Calculated properties

amorphous 1:2:1 indium-gallium-zinc oxide, O atom (neighbours Ga at 1.95 Å (which has 4 O), Ga at 1.95 Å (4 O), In at 2.25 Å (5 O), Zn at 2.32 Å (4 O); 1.58 Å from the defect) at an O vacancy (charge +2; the missing O was bonded to 1 In, 1 Ga and 1 Zn; nearest metals Ga at 1.9 Å, Zn at 2.1 Å, In at 3.0 Å, In at 3.1 Å and In at 3.4 Å), broadening width 1 eV, energies corrected to reproduce the experimental peak in ZnO by LAK with a full core hole on r2SCAN geometries (remark: such values missed their lab check; a learned potential made the glass; the structure isn't a minimum in HSE06; includes a lasting rearrangement of the glass) => leading-edge position of the O K-edge XAS at σ_abs = 0.25 Mb 531.90 eV, E_centroid (O K-edge XAS, 528–548 eV) 538.14 eV, 1st peak energy in O K-XANES (of 3 peaks) 534.2 eV, O K-edge absorption peak energy (2nd of 3 peaks) 537.5 eV, hν at O K-edge XAS peak 3 of 3 543.1 eV
O vacancy with added H and F near the interface of amorphous Al2O3 on β-Ga2O3(-201), depth in a-Al2O3 = 1.1 Å, relative to interface 1 by HISS (remark: one site in one model; its depth differs with its charge; not checked against measurements) => binding energy (positive if bound) relative to a free H atom and a free F atom (Fermi level at the CBM of β-Ga2O3) 7.36 eV
indium phosphide InP [F-43m], ordered alloy with Sb substituting for 1 of 8 P atoms, In8P7Sb (F-43m), uncharged cell, pure shear stress on (111) along [11-2], other stresses zero by DFT (r2SCAN) => separation of the indium–antimony neighbours most extended by the load when sheared to 33.2% strain 2.836 Å, separation of the indium–antimony neighbours most extended by the load when sheared to 35% strain 2.868 Å
gas-phase dissociative ionization e⁻ + Mg(tBu)2 → Mg(tBu)⁺ + tBu + 2 e⁻ by PBE0-D3(BJ)//ωB97X-D3(BJ) (remark: not checked against measurements) => 0 K thermochemical threshold energy 7.97 eV
reaction Cu(Me-amd)* → Cu(CH3NC(CH3)NCH2)* + H* on Al-terminated θ-CuAl2(001) precovered with 6.8 CH3 per nm², 1.46 nm² cell, Me-amd: N,N'-dimethylacetamidinate by RPBE//rev-vdW-DF2 (remark: the surface itself rearranges; the layer rearranges into a higher form than its reference, and a lower one may exist) => transition-state energy relative to the adsorbed reactant 1.73 eV, transition-state level on the energy profile, with the gas-phase reactant as zero 0.27 eV, difference in gas-referenced transition-state energy between the covered and clean surfaces (covered − clean) 2.38 eV
hafnon (HfSiO4), tin incorporated on the hafnium sublattice (SnHf), total magnetic moment 0 μB for q = 0 and 1 μB for q = -1 by HISS (remark: one charge is never the lowest (negative U)) => ΔQ in the one-dimensional configuration coordinate diagram (0/-1) 2.11 amu^½ Å, maximum displacement of any atom between the q = 0 and q = -1 geometries 0.13 Å
surface reaction Ru(CO)4_ads → Ru(CO)3_ads + CO_ads at the Al/Ru-terminated (110) surface of RuAl by rev-vdW-DF2 (remark: the barrier may be far too high, as the path may not begin at the reactant's lowest pose; it probably has a faster way to split; the saddle is mainly another motion than the bond's breaking; further bonds break past the saddle) => d(Ru–O) at the transition state for the bond being cleaved 3.60 Å, magnitude of the TS imaginary frequency with the slab atoms held fixed 111 1/cm, net atomic Bader charges summed over the adsorbate in the transition state -1.57 e, ZPVE correction to the forward barrier height 0.02 eV
monoclinic HfO2, nitrogen–tantalum complex (NO–TaHf), charge +1, spin 1/2, on the O site with 3 Hf at a mean 2.08 Å, about C1 symmetry, nucleus: O with 1 Ta at 2.17 Å and 3 Hf at 2.18 to 2.29 Å, 2.85 Å from the atom with the most spin by r2SCAN on HSE06 geometries (remark: this charge is never the stable one; in a test radical the isotropic part was over 25% off the all-electron value) => isotropic part of the ¹⁷O hyperfine tensor -8.62 MHz, ¹⁷O dipolar hyperfine coupling T (A∥ = a_iso + 2T) -4.08 MHz
near-interface Si dangling bond with two Si and one Ge back-bonds at SiO2 on Si-strained Si0.5Ge0.5(001), 0.8 Å into the Si0.5Ge0.5 from interface 2, total charge 0, reaction: Si-H + NH3 → Si-NH2 + H2 by hybrid DFT (HSE06) (remark: one path at one site in one model; may include a change elsewhere in the stack; not checked against measurements) => E_IS − [E(neutral passivated site) + E(NH3, gas)] 0.96 eV, E(TS) w.r.t. isolated passivated site (q = 0) + gas-phase NH3 1.85 eV, energy of the final state with respect to the neutral passivated site alone and a free NH3 molecule 0.95 eV
intermetallic Ni3Sn4 [C2/m], (011) single crystal, in-plane transport perpendicular to [01-1], fully diffuse surface scattering (p = 0) by r2SCAN + a Boltzmann size-effect model (remark: not checked against measurements; its bulk resistivity comes from a calculation that missed its lab check) => resistivity of a 5 nm wide square wire at 295 K 80.8 μΩ-cm, resistivity of a 10 nm wide square wire at 295 K 50.9 μΩ-cm, resistivity of a 20 nm wide square wire at 295 K 35.8 μΩ-cm
rutile (TiO2), fluorine–fluorine complex (FO–FO), charge 0, spin 1, about C2 symmetry, nucleus: F with 3 Ti at 2.12 to 2.14 Å, part of the defect, 4.06 Å from the atom with the most spin, mean of 2 alike by hybrid DFT (HSE06) (remark: in a test radical the isotropic part was over 25% off the all-electron value) => isotropic ¹⁹F hyperfine coupling constant -0.01 MHz, ¹⁹F axial hyperfine parameter (A∥ − a_iso)/2 0.49 MHz
amorphous In-Ga oxide (In:Ga = 1:1), O atom (bonded to 2 In and 1 Ga; to 3 In and 1 Ga without the defect; 3.09 Å from the defect) at an O vacancy (charge +2; the missing O was bonded to 1 In and 2 Ga; nearest metals Ga at 1.8 Å, Ga at 2.3 Å, In at 2.5 Å, In at 3.1 Å and In at 3.4 Å) by HSE06 on r2SCAN geometries (remark: such values missed their lab check; a learned potential made the glass) => ¹⁷O C_Q 4.96 MHz
parallel bilayer of GaSe-type AlS on PtS2 midway between AbC AbbA and AbC BccB stacking, stacking order: bottom → top, anions: uppercase, in-plane lattices: strained to match by DFT-LDA (remark: not checked against measurements) => energy relative to AbC AbbA stacking 18.45 meV per unit cell, distance from the top atomic plane of the lower layer to the bottom atomic plane of the upper layer 3.068 Å, ΔV (top vacuum − bottom vacuum) 199.0 mV
dissociation step *CHCCH → *CHC + *CH on the (100) facet of Rh by rev-vdW-DF2 => C···C distance in the TS, breaking bond 1.79 Å, magnitude of the TS imaginary frequency with the slab atoms held fixed 479 1/cm, net atomic Bader charges summed over the adsorbate in the transition state -0.62 e, ZPVE correction to the forward barrier height -0.07 eV
layered hexagonal ZnO alloyed with Na and In (4.17% and 4.17% of the cation sublattice, respectively), flat layers imposed, no applied stress, one SQS realization with cell contents Zn44Na2In2O48 by DFT (r2SCAN) (remark: not checked against measurements) => a-axis lattice constant 3.448 Å, c-axis lattice parameter 4.480 Å
vanadium silicide VSi2 [P6_222], sulfur interstitial defect (S(i)), in 1 bar H2S + 1 bar H2, provided no compound precipitates by PBEsol on rescaled r2SCAN geometries (remark: not checked against measurements) => log₁₀ solubility of S (S/host atomic ratio) at 100 °C -73.4, log₁₀ solubility of S (S/host atomic ratio) at 400 °C -42.1, log₁₀ solubility of S (S/host atomic ratio) at 800 °C -27.5
diamond-cubic Ge [Fd-3m], Bi on Ge's site next to C on Ge's site, net spin 1 μB at charge 0 and 0 μB at charge -1 by DD-r2SCAN => (0/-) CTL above the VBM 0.62 eV, (0/-) CTL below the CBM 0.08 eV
otherwise clean GaP(110), reaction PH3(g) + CH3* → PH2* + CH4(g) (exchange with a surface group; the molecule's H atom bonds to the surface group's C atom, and the rest of the molecule stays on the surface) at a surface Ga atom, a neighbouring P is H-terminated, 1.25 nm² supercell by RPBE//r2SCAN+rVV10 (remark: not checked against measurements) => adsorption energy prior to reaction (negative values indicate binding) -0.25 eV, E(separated products) − E(separated reactants) -0.65 eV, energy of the adsorbed products relative to the separated reactants, prior to desorption -0.48 eV, energy of desorption of the volatile reaction product -0.17 eV
Ge vacancy near the HfO2/Ge(001) interface, 0.5 Å into the Ge from interface 1, the upper (001) face of Ge against HfO2, at a site bonded to 2 Ge + 2 O by hybrid DFT (HSE06) (remark: one site in one model) => total spin magnetisation in charge state -1 1 μB, shortest O–Ge separation across the vacancy, charge state -1 1.77 Å, largest atomic Hirshfeld spin population, on Ge, charge state -1 0.11 μB
intermetallic RuTi [Pm-3m], vacancy-assisted gold migration, substitutional on the Ti site, paired with V_Ti by RPBE on r2SCAN geometries (remark: not checked against measurements; an upper bound; activation energies built on it missed their lab check) => activation energy for migration in three dimensions 2.37 eV, energy of the highest solute–vacancy exchange transition state above the lowest-energy solute–vacancy pair 2.29 eV
first intermediate in the aqueous cleavage of the B-O bond of B(OH)2-OSi(OH)3 (a cluster model of borosilicate glass) by OH⁻, 6 further explicit waters, etchant at 1 mol/L, associative path; at this point: adduct by ωB97M-V/SMD//B3LYP-D4 => B-O Wiberg bond order (bond to the leaving group) 0.83, partial charge on the central B from IAO population analysis 0.89 e, IAO charge on the leaving O -0.91 e
monoclinic ZrO2 [P21/c], F on O's site next to Y on Zr's site, charge -1, spin 1/2, on the O site with 3 Zr at a mean 2.09 Å, about C1 symmetry, nucleus: Zr with 7 O at 2.05 to 2.29 Å, 5.71 Å from the atom with the most spin by PBEsol on HSE06 geometries (remark: hardly checked against measurements for such a metal; much of the isotropic part may be the PAW potential's error; the isotropic part is numerically unsure by about 3 MHz; the orbital term is left out, and may be large; the isotropic part lacks core polarization) => isotropic component of the ⁹¹Zr hyperfine tensor -6.55 MHz
amorphous GaZnO_x (Ga/Zn = 2/1), O atom (bonded to 3 Ga and 1 Zn; 3.79 Å from the defect) at interstitial H (charge -1; as H on metal; nearest metals Ga at 1.7 Å, Ga at 1.8 Å, Zn at 2.7 Å, Zn at 3.0 Å and Ga at 3.1 Å) by DFT (r2SCAN) (remark: not checked against measurements; a learned potential made the glass; usually not the lowest form at this charge; without the cell's charged background, about 0.2 eV higher per unit of positive charge; with the core hole its sign may differ) => O 1s XPS binding energy shift (initial-state approximation) referenced to the mean of all O sites in the defect-free film 0.04 eV, change in the atom's initial-state O 1s binding energy on introducing the defect -0.21 eV
adsorbed Si3H8 on Si-terminated TaSi2(10-12) carrying 7.9 pre-adsorbed Br per nm², surface cell area 1.53 nm² by rev-vdW-DF2 (remark: the surface itself rearranges; an adsorbed state may be short-lived; it may split as it lands; the layer has a lower arrangement that the search missed; may include a further rebuilding of the surface) => total net Bader charge summed over the adsorbate atoms 0.01 e, Δφ on adsorption -0.03 eV, maximum harmonic vibrational wavenumber of the adsorbate 2159 1/cm
reaction HCl* → Cl* + H* on Si-terminated MnP-type RhSi(011) (axes b < a < c) precovered with 8.8 Cl per nm², surface cell area 1.58 nm² by harmonic transition-state theory on r2SCAN+rVV10//rev-vdW-DF2 (remark: the same calculation in rev-vdW-DF2 missed its lab check on clean surfaces' barriers; the saddle has no imaginary mode on a rigid slab; any barrier to entering the layer is left out) => common logarithm of the reaction probability per surface collision from the gas phase at 300 °C, layer blocking not included -5.0
amorphous SiO2 (1.4 free OH nm⁻²), one impact of a neutral 5 eV F atom, incidence ⊥ surface, O 0.34 Å off the incident axis at depth 0.6 Å, Si 1.46 Å off it at depth 1.2 Å, slab T = 0 K, depth from the top host atom (+ below, − above) by r2SCAN molecular dynamics (remark: one trajectory, not a mean; a learned potential made the glass) => distance of the incident particle from the nearest target atom 1.3 fs into the simulation 2.87 Å, distance of the incident particle from the nearest target atom 10 fs into the simulation 2.24 Å, distance of the incident particle from the nearest target atom 18.7 fs into the simulation 1.63 Å, distance of the incident particle from the nearest target atom 24.5 fs into the simulation 1.47 Å, distance of the incident particle from the nearest target atom 41.7 fs into the simulation 2.13 Å, distance of the incident particle from the nearest target atom 59.7 fs into the simulation 1.40 Å
amorphous InGaO_x (In/Ga = 1/2), O atom (bonded to 1 In and 3 Ga; 3.86 Å from the defect) at interstitial H (charge +1; as a hydroxyl; nearest metals Ga at 2.2 Å, Ga at 2.4 Å, Ga at 2.7 Å, Ga at 2.7 Å and Ga at 2.8 Å) by DFT (r2SCAN) (remark: not checked against measurements; a learned potential made the glass; includes a lasting rearrangement of the glass; without the cell's charged background, about 0.2 eV higher per unit of positive charge; with the core hole its sign may differ) => O 1s XPS binding energy shift (initial-state approximation) referenced to the mean of all O sites in the defect-free film 0.33 eV, change in the atom's initial-state O 1s binding energy on introducing the defect 0.16 eV
ordered AlSb0.125As0.875 [F-43m], boron incorporated on the antimony sublattice (BSb), alloy with an ordered atomic arrangement by DD-RSH-CAM (remark: may be too deep; unreliable, as a larger cell changes the relaxation energy greatly) => lattice reorganization energy λ (e⁻ capture, initial q = -1) 0.28 eV, average vibrational quantum for electron capture by a centre of charge -1 47 meV
one strontium atom on an unsupported 1H-phase MoSe2 monolayer with one selenium vacancy on the upper side, where the adatom comes to rest after approaching the upper face by r2SCAN+rVV10 => Bader charge on the Sr atom 1.47 e, Sr magnetic moment (Hirshfeld) 0.13 μB, M_tot 2 μB, minimum Sr–Mo distance 3.31 Å, minimum Sr–Se distance 3.33 Å
the gas-phase dissociative ionization e⁻ + CrO2(OiPr)2 → CrO(OiPr)2⁺ + O + 2 e⁻ by B2GP-PLYP-D3(BJ)//ωB97X-D3(BJ) (remark: not checked against measurements; the double hybrid and the other functionals disagree; spin-contaminated) => 0 K thermochemical threshold energy 14.44 eV
a shorted capacitor of polar (Pca21) Hf0.5Zr0.5O2 (001) between Ti-ended TiN(111) electrodes, 8 cation planes thick, ordered alloy, rock-salt TiN strained to fit the film, abrupt single-domain model, polarization counted from cubic fluorite, with Ti in place of all the outermost cations at its top interface by PBEsol on r2SCAN+rVV10 geometries (remark: not checked against measurements; sensitive to spin; electrons in the film probably pin an interface's barrier; such voltages were far off in lab checks, mostly with the wrong sign) => (φ_n^top − φ_n^bottom)/e at zero displacement field 0.35 V
fluorine-terminated bixbyite-type In2O3(111) with a F surface density of 3.4 nm⁻², reaction In* + 3 F* + 3 NH3(g) → In vacancy + In(NH2)3(g) + 3 HF(g) at a top In atom (originally bonded to 3 O and 3 F), 1.78 nm² surface cell by RPBE//r2SCAN+rVV10 (remark: r2SCAN+rVV10 missed its lab check on which materials etch) => overall ΔE per removed atom 5.54 eV